Simulation summary

According to DFT-PBEsol, the band of the scissor of CH2 bonded to two C (mixed with the antisymmetric deformation of CH3 bonded to C; one mode per cell) at the reacting site after the step O-H* + Si(nPr)Cl3 → O-Si(nPr)Cl2* + HCl on Q³ α-cristobalite SiO₂(101) surface (4.9 SiOH nm⁻²) (slab model with a cell area of 1.6 nm²) (remark: such values missed their lab check in r2SCAN+rVV10; the product may have lower forms) has a harmonic wavenumber of 1410 cm-1.

At the r²SCAN+rVV10 level, the band of the C-H stretch of CH3 bonded to N (the lower in wavenumber of 2 such; 2 modes per cell) at the reacting site after the step N-H* + SiMe2(NMe2)2 → N-SiMe2(NMe2)* + HNMe2 on β-Si3N4(0001) with 6.0 NH2 and 6.0 NH per nm² (1.5 nm² cell) (remark: such values missed their lab check in r2SCAN+rVV10; the product may have lower forms) shows a harmonic wavenumber (intensity-weighted mean) of 2925 cm-1, an anharmonic wavenumber (Morse estimate) of 2791 cm-1 and a harmonic wavenumber with D in place of H of 2109 cm-1.

At the rev-vdW-DF2 level, the band of the bend of GeH bonded to two Ge and two Si (2 modes per cell) at the reacting site after the step GeH3* → GeH* + H2(g) (at two bonded surface atoms (Ge-GeH3 and Ge-H)) on Si(110) covered with hydrogen except at the reacting site (slab model with a cell area of 1.3 nm²) (remark: the product may have lower forms) shows a harmonic wavenumber (intensity-weighted mean) of 546 cm-1.

At the DFT (r2SCAN) level, interstitial silicon in 4H-SiC [P6₃mc, No. 186] (4H polytype, charge 0, Cs symmetry, local vibrational mode: the 2nd highest of 4 found about its light atoms, mainly a stretch of Si-Si, in a phonon gap) (remark: its lab check passed, but had no case like this; further local modes may be missing) shows a harmonic wavenumber of 714 cm-1, a harmonic wavenumber (³⁰Si in place of ²⁸Si at the defect's Si) of 710 cm-1 and a harmonic wavenumber (³⁰Si in place of ²⁸Si at a Si 2.14 Å from the defect's Si) of 709 cm-1.

At the DFT-PBEsol level, the band of the O-H stretch of OH bonded to two Al (the lower in wavenumber of 2 such; one mode per cell) at the reacting site after the step O-H* + O-HfCl3* → (O)2HfCl2* + HCl (earlier: HfCl4 binds at O-H and loses Cl as HCl) on hydroxyl-terminated α-Al₂O₃(0001) (15.3 μ-OH/nm²) (slab model with a cell area of 1.4 nm²) (remark: such values missed their lab check in r2SCAN+rVV10; the product may have lower forms) shows a harmonic wavenumber of 3662 cm-1.

At the ωB97X-D3(BJ) level, gaseous PI2 (name: phosphorus diiodide) shows a harmonic wavenumber (mode 1 of 3 in ascending order) of 97 cm-1, a harmonic wavenumber (mode 2 of 3 in ascending order) of 375 cm-1 and a harmonic wavenumber (mode 3 of 3 in ascending order) of 389 cm-1.

At the DFT (r2SCAN) level, F on O's site next to interstitial N in monoclinic HfO2 [P21/c] (charge 0, at a 3-fold site of O, C1 symmetry, local vibrational mode: the only one, mainly a stretch of O-N) (remark: its lab check passed, but had no case like this) shows a harmonic wavenumber of 882 cm-1, a harmonic wavenumber (¹⁵N in place of ¹⁴N at the defect's N) of 865 cm-1 and a harmonic wavenumber (¹⁸O in place of ¹⁶O at an O 1.50 Å from the defect's N) of 867 cm-1.

At the ωB97X-D3(BJ) level, gaseous C2HF⁻ (doublet, anion of: fluoroacetylene) (remark: the ion is at best metastable) shows a harmonic wavenumber (mode 1 of 6 in ascending order) of 484 cm-1, a harmonic wavenumber (mode 2 of 6 in ascending order) of 643 cm-1, a harmonic wavenumber (mode 3 of 6 in ascending order) of 727 cm-1, a harmonic wavenumber (mode 4 of 6 in ascending order) of 914 cm-1, a harmonic wavenumber (mode 5 of 6 in ascending order) of 1634 cm-1 and a harmonic wavenumber (mode 6 of 6 in ascending order) of 3159 cm-1.

At the DFT-PBEsol level, the band of the antisymmetric C-H stretch of CH2 bonded to C and N (2 modes per cell) at the reacting site after the step O-H* + Hf(NEtMe)4 → O-Hf(NEtMe)3* + HNEtMe on Ge(100)-(2×1), with one OH and one H on each dimer, and every OH on the same side of the row (1.3 nm² cell) (remark: the product may have lower forms) shows a harmonic wavenumber (intensity-weighted mean) of 2863 cm-1.

At the DFT (r2SCAN) level, the oxygen-tantalum pair (O_S–Ta_Mo) in molybdenite (MoS₂) [P6₃/mmc, No. 194] (2H polytype, at the measured lattice, charge -1, Cs symmetry, local vibrational mode: the 3rd highest of 3) (remark: may lie within the host's longitudinal optical band) shows a harmonic wavenumber of 486 cm-1.